{"compound": "Y6InSnC2", "space_group": "No. 225", "method": "hybrid DFT (HSE06)", "ΔHf [eV per atom]": -0.76}
{"compound": "MoWRh6", "space_group": "P-6m2", "method": "TM", "ΔHf [eV per atom]": -0.26}
{"compound": "Be3Zn3Se5Te", "space_group": "No. 156", "method": "DFT (r2SCAN)", "ΔHf [eV per atom]": -0.76}
{"compound": "ZrIrPtAu", "space_group": "No. 47", "method": "DFT (PBEsol)", "ΔHf [eV per atom]": -0.72}
{"compound": "Cd3MgS2Te2", "space_group": "No. 160", "method": "PET-OMAD-S (machine-learned potential)", "ΔHf [eV per atom]": -0.60}
{"compound": "ZnHgTi2O6", "space_group": "R3", "method": "hybrid DFT (HSE06)", "ΔHf [eV per atom]": -2.24}
{"compound": "HfAuCu4", "space_group": "No. 216", "method": "r2SCAN-L", "ΔHf [eV per atom]": -0.24}
{"compound": "MnRhTe", "space_group": "F-43m", "method": "DFT (r2SCAN)", "ΔHf [eV per atom]": -0.46}
{"compound": "Mn2AlSi", "space_group": "No. 123", "method": "PET-OMat-S (machine-learned potential)", "ΔHf [eV per atom]": -0.35}
{"compound": "PtTiCuAl3", "space_group": "No. 25", "method": "r2SCAN-L", "remark": "doubtful: it includes the strain energy of another functional's geometry", "ΔHf [eV per atom]": -0.48}
{"compound": "CdSnSeO6", "space_group": "No. 149", "method": "RPA@r2SCAN", "ΔHf [eV per atom]": -1.21}
{"compound": "BaPdP", "space_group": "No. 187", "method": "hybrid DFT (HSE06)", "ΔHf [eV per atom]": -1.09}
{"compound": "V2Ru3Zn", "space_group": "No. 123", "method": "OFR2", "ΔHf [eV per atom]": -0.32}
{"compound": "YCuTe2", "space_group": "No. 156", "method": "SCAN", "remark": "doubtful: it includes the strain energy of another functional's geometry", "ΔHf [eV per atom]": -1.00}
{"compound": "L12 Au3Ni", "method": "SCAN", "ΔHf [eV per atom]": 0.08}
{"compound": "PbSnS2", "space_group": "No. 38", "method": "RPA@r2SCAN", "ΔHf [eV per atom]": -0.63}
{"compound": "TiCu2", "space_group": "No. 63", "method": "DFT (r2SCAN)", "ΔHf [eV per atom]": -0.12}
{"compound": "Rh4NiPtAl6", "space_group": "No. 139", "method": "DFT (r2SCAN)", "ΔHf [eV per atom]": -1.04}
{"compound": "Nb3VP4", "space_group": "No. 156", "method": "DFT-LDA", "ΔHf [eV per atom]": -0.86}
{"compound": "ScLiGaAl", "space_group": "No. 47", "method": "AM05", "ΔHf [eV per atom]": -0.38}
{"compound": "MgCd3STe3", "space_group": "No. 156", "method": "MACE-MPA-0 (machine-learned potential)", "ΔHf [eV per atom]": -0.64}
{"compound": "Sr2PdAg", "space_group": "No. 160", "method": "DFT (r2SCAN)", "ΔHf [eV per atom]": -0.38}
{"compound": "Al3B2P3As2", "space_group": "No. 160", "method": "MACE-MPA-0 (machine-learned potential)", "ΔHf [eV per atom]": -0.20}
{"compound": "KSbS2", "space_group": "No. 164", "method": "hybrid DFT (HSE06)", "ΔHf [eV per atom]": -0.65}